outward migration of carbon at the Ir(211) stepped surface, 1.4 C atoms/nm², from its most stable site up to 2.15 Å deep to that on the surface; RPBE on rescaled rev-vdW-DF2 geometries; overall electronic energy barrier (w/o ZPVE) 0.05 eV
reaction AlH(iPr-amd)* → Al(iPr-amd)* + H* on Al-terminated θ-CuAl2(001), iPr-amd: N,N'-diisopropylacetamidinate; RPBE//rev-vdW-DF2 (remark: the top lies below the separated reactants or products); barrier height from the adsorbed reactant to the transition state -0.27 eV
diamond cubic Si (Fd-3m), interstitial Mn, charge 0, spin 3/2, about C3v symmetry, nucleus: Si with 4 Si at 2.35 to 2.36 Å, 5.94 Å from the atom with the most spin, mean of 3 alike; HSE06; site spin magnetisation (Voronoi-cell integration) -0.002 electrons; atomic s spin population ρs (PAW sphere) -0.002 electrons; p-orbital spin population in the atom's PAW sphere 0.001 electrons
180° domain wall parallel to (10-10) in Al0.833Mg0.083Si0.083N (wurtzite, P6_3mc), the zigzag inversion boundary IDB*, one random arrangement of 216 sites; PBEsol on r²SCAN+rVV10 geometries (remark: not checked against measurements); γDW 258 mJ/m²; mean ΔEDW,mig (flat wall, single step) 485 mJ/m²
PSG with a 1:8 P:Si atomic ratio (modeled as Si32P4O74), one NO molecule, at one cell's bottleneck, in a ring of 7 Si, 2 P and 9 O atoms, centred 1.5 Å from the nearest atom of the undisturbed glass, closest contact N to O 2.16 Å, at the transition state; r²SCAN+rVV10 (remark: the glass is a bond-switching model; the search can miss sites where the gas takes an electron or reacts); overall charge on the molecule by Bader partitioning -0.11 e; molecular spin moment ratio μ_mol/μ_free 0.99; separation of the bonded atoms in the molecule 1.179 Å; maximum atomic displacement of the glass 0.91 Å; glass strain energy 0.49 eV
α-cristobalite SiO2(101) surface with 4.9 single silanol groups per nm², C atom (in a molecule with no bond to the surface; bonded to 3 H and C; one of 8 alike) of intact adsorbed Hf(NEt2)4, coverage 0.61 per nm²; r²SCAN on r²SCAN+rVV10 geometries (remark: at best metastable, as a reacted form is lower); Bader atomic charge q(C) in the electronic ground state -0.02 e; atoms-in-molecules (AIM) charge on C with the core vacancy present and its charge counted -1.09 e; screening electrons gained by the adsorbate with the core hole (Bader count, which overstates charge transfer) 0.06; peak-to-peak variation of the initial-state carbon 1s shift among like atoms 0.39 eV
SiC (P6_3mc), one Tl atom replacing one Si atom at the (0001)-plane stacking fault SF(4,1), 4H polytype, Zhdanov numbers counted towards the Si face, charge -1; r²SCAN (VASP) (remark: not checked against measurements; uncertain by about 0.005 eV from the potential step across the fault); segregation energy (on the site nearest the fault plane, negative if bound, from the bulk's hexagonal site, from the side of the polar fault on which the guest's energy is lower) 0.019 eV; segregation energy (on the lowest site near the fault, negative if bound, from the bulk's hexagonal site, from the side of the polar fault on which the guest's energy is lower) -0.071 eV
aqueous cleavage of the Si-O bond of Si(OH)3-OCH3 (a cluster model of deposited SiO2) by HF2⁻, 3 further explicit waters, etchant at 1 mol/L, associative path; ωB97M-V/C-PCM//B3LYP-D4 (remark: this method missed its lab check; the change with temperature is unreliable); log10 of the per-bond transition state theory rate in s⁻¹ at 80 °C in 1 M etchant 2.6
β-Si3N4(0001) with 6.0 OH and 6.0 NH per nm², reaction O-[C4H12NSi]* + Hf(NMe2)4 → O-Hf(NMe2)3* + [C4H12NSi]NMe2 (Hf(NMe2)4 = tetrakis(dimethylamido)hafnium) at a full inhibitor layer of bis(dimethylamino)dimethylsilane (bound by SiMe2(NMe2)2 + H* → SiC4H12N* + C2H7N; 2.0 per nm²), less one molecule per cell,, 1.50 nm² cell, gas at 10 Pa; transition-state theory on HSE06-D3(BJ)//r²SCAN+rVV10 (remark: not checked against measurements; a structure isn't fully relaxed; an upper limit; from a constrained structure, not a true saddle; the slab has a lower form; the true top may be higher; with estimated vibrations); lg(k/s⁻¹) for the reaction starting from the adsorbed state, 250 °C -7.7
Pt (Fm-3m), substrate-free layer, 1.11 nm thick, parallel to the (110) plane, 8 atomic layers, 300 K, current along [1-10]; RPBE on rescaled PBEsol geometries (remark: not checked against measurements); ballistic conductance per unit width at E − EF = -0.2 eV 24.5 G₀/nm; ballistic conductance per unit width at E − EF = -0.1 eV 26.4 G₀/nm; ballistic conductance per unit width at E − EF = +0.1 eV 22.7 G₀/nm; ballistic conductance per unit width at E − EF = +0.2 eV 19.8 G₀/nm
methylated silica glass (SiCOH) with equal numbers of methyl groups and Si atoms (simulation cell Si22C22O33H66), one CH4 molecule, at one cell's lowest site, centred 2.81 Å from the nearest atom of the undisturbed glass, closest contact H to H 2.43 Å; r²SCAN+rVV10 (remark: not checked against measurements; the glass is a bond-switching model); incorporation energy E_inc (free-gas reference, negative means bound) -0.29 eV; zero-point vibrational energy (ZPVE) correction to the solution energy 0.04 eV
the reaction Ni(PF3)4(g) + SiCl4(g) + 2 H2(g) → NiSi(s) + 4 PF3(g) + 4 HCl(g); ωB97M(2) with measured sublimation enthalpies and rev-vdW-DF2's formation energy of the solid (remark: the same calculation in ωB97M-V missed its lab check); heat of reaction at 298 K (ΔH) 5.67 eV